First-principles data

Compound, Space group, Case, Theory, Remark, Highest zone-center phonon frequency [cm⁻¹]
YPdSn, F-43m, -, DFT (LDA), without LO-TO splitting, 173
LaH2Cl, P6/mmm, -, PET-OMAD-S (machine-learned potential), without LO-TO splitting, 1045
CaH2O2, -, two-dimensional (2D) nanosheet, MACE-MPA-0 (machine-learned potential), without LO-TO splitting, 3823
TiSn3S5Se3, Pm, -, MACE-MPA-0+D3(BJ) (machine-learned potential), without LO-TO splitting, 312